With DFT (r2SCAN), we obtain for Ba2SrB18 [P4/mmm] a shear modulus of 132 GPa and a Young's modulus of 307 GPa.